Cd₄ZnS₄Se (space group R3m), ε_biax = +2.4% in the (0001) plane by HSE06 -> calculated band gap 1.98 eV
Cu₂SnSiP₄ (space group I4̄) by WC -> calculated band gap 0.00 eV